Simulation summary

* methylated amorphous SiO2 (a model of SiOCH), with 2.8 Si-CH3 and 1.4 OH per nm², reaction O-H* + Ir(MeCp)(chd) → O-Ir(MeCp)(chd·H)* (Ir(MeCp)(chd) = (1,3-cyclohexadiene)(methylcyclopentadienyl)iridium), 1.45 nm² cell, gas at 10 Pa: transition-state theory on ωB97M-V//r2SCAN+rVV10 (remark: r2SCAN+rVV10 missed its lab check on sticking probabilities; one patch of a glass that a learned potential made; the product can fall back, so it assumes a further step that takes 1 s; the slab may have a lower form) log10 of the net rate per site in s⁻¹, ignoring competing reactions (150 °C) -10.8, log10 of the net rate per site in s⁻¹, ignoring competing reactions (250 °C) -11.3, log10 of the net rate per site in s⁻¹, ignoring competing reactions (350 °C) -12.0, log10 of the net rate per site in s⁻¹, ignoring competing reactions (450 °C) -12.5
* bare W(110) surface, reaction HfCp(NMe2)3 → C11H22HfN3* + H* (by C-H scission; HfCp(NMe2)3 = (cyclopentadienyl)tris(dimethylamido)hafnium) at a full inhibitor layer of butanethiol (bound by BuSH → C4H9S* + ½ H2; 6.1 per nm²), lateral cell area 1.48 nm², under 10 Pa of gas: transition-state theory on optB88-vdW//r2SCAN+rVV10 (remark: not checked against measurements; from a constrained structure, not a true saddle; the final products' energy is unknown; with estimated vibrations) log10 of the net rate per site in s⁻¹, ignoring competing reactions (150 °C) -102.2, log10 of the net rate per site in s⁻¹, ignoring competing reactions (250 °C) -84.0, log10 of the net rate per site in s⁻¹, ignoring competing reactions (350 °C) -71.6
* bare Ru(0001), reaction [C2H3O2]* + Ru(acac)2(CO)2 → [C2H3O2]Ru(acac)2(CO)* + CO (Ru(acac)2(CO)2 = bis(acetylacetonato)dicarbonylruthenium) at a full inhibitor layer of acetic acid (bound by AcOH → C2H3O2* + ½ H2; 7.6 per nm²), less one molecule per cell,, 1.57 nm² cell, gas at 10 Pa: transition-state theory on rev-vdW-DF2//r2SCAN+rVV10 (remark: not checked against measurements; an unconfirmed saddle; the separated products may be too high; the top may be a constrained point on the way into the layer; with estimated vibrations) log10 of the net rate per site in s⁻¹, ignoring competing reactions (150 °C) -29.8, log10 of the net rate per site in s⁻¹, ignoring competing reactions (250 °C) -24.8, log10 of the net rate per site in s⁻¹, ignoring competing reactions (350 °C) -21.4
* chlorinated monoclinic HfO2(-111), with 2.3 terminal Cl and 6.9 bridging Cl per nm², reaction Cl* + Hf(MeCp)2Me(OMe) → Me* + Hf(MeCp)2Cl(OMe) (Hf(MeCp)2Me(OMe) = methoxo(methyl)bis(methylcyclopentadienyl)hafnium), 1.31 nm² cell, gas at 10 Pa: transition-state theory on rev-vdW-DF2//r2SCAN+rVV10 (remark: this method missed its lab check on sticking probabilities; includes the strain of a crowded layer) log10 of the net rate per site in s⁻¹, ignoring competing reactions (150 °C) -18.1, log10 of the net rate per site in s⁻¹, ignoring competing reactions (250 °C) -15.5, log10 of the net rate per site in s⁻¹, ignoring competing reactions (350 °C) -13.6, log10 of the net rate per site in s⁻¹, ignoring competing reactions (450 °C) -12.3
* bare Cu(111) surface, reaction Ru(tmm)(CO)3 → Ru(CO)3* + tmm* (Ru(tmm)(CO)3 = tricarbonyl(trimethylenemethane)ruthenium) at a full inhibitor layer of octylphosphonic acid (bound by OctPO3H2 → PC8H18O3* + ½ H2; 5.4 per nm²), less one molecule per cell,, lateral cell area 1.48 nm², under 10 Pa of gas: transition-state theory on optB88-vdW//r2SCAN+rVV10 (remark: not checked against measurements; a surface atom is drawn up, over an unknown barrier; from a constrained structure, not a true saddle; its electronic state is in doubt; the final products' energy is unknown; the inhibitors move aside, over an unknown barrier; the reference layer relaxed to a lower form; with estimated vibrations) log10 of the net rate per site in s⁻¹, ignoring competing reactions (150 °C) -35.0, log10 of the net rate per site in s⁻¹, ignoring competing reactions (250 °C) -28.4, log10 of the net rate per site in s⁻¹, ignoring competing reactions (350 °C) -23.9
* clean (100)-oriented TiN surface, reaction [C5H4N]* + Mo(cht)(CO)3 → [C5H4N]Mo(cht)(CO)2* + CO (Mo(cht)(CO)3 = tricarbonyl(cycloheptatriene)molybdenum) at a full inhibitor layer of pyridine (bound by pyridine → C5H4N* + ½ H2; 4.5 per nm²), lateral cell area 1.78 nm², under 10 Pa of gas: transition-state theory on rev-vdW-DF2//r2SCAN+rVV10 (remark: not checked against measurements; from a constrained structure, not a true saddle; its electronic state is in doubt; the final products' energy is unknown; with estimated vibrations) log10 of the net rate per site in s⁻¹, ignoring competing reactions (150 °C) -66.9, log10 of the net rate per site in s⁻¹, ignoring competing reactions (250 °C) -54.7, log10 of the net rate per site in s⁻¹, ignoring competing reactions (350 °C) -46.4